Computed values

According to r2SCAN+rVV10, Mg(HF)₂(BF₄)₂ in P1̄ has a density ρ of 2.50 g/cm3, an energy above the lowest-energy combination of other phases of 10 meV per atom and a cohesive energy Ec of 4.73 eV atom⁻¹.